| formula | symmetry | case | method | σ_true at 15% tensile strain [GPa] | σ_true at 16.4% tensile strain [GPa] | σ_true at 17.5% tensile strain [GPa] | σ_true at 18.8% tensile strain [GPa] | σ_true at 20% tensile strain [GPa] |
|---|---|---|---|---|---|---|---|---|
| indium phosphide | #186 | wurtzite structure, in tension along [10-10], other stresses relaxed | RPBE | 9.10 | 9.20 | 9.13 | 8.83 | 8.11 |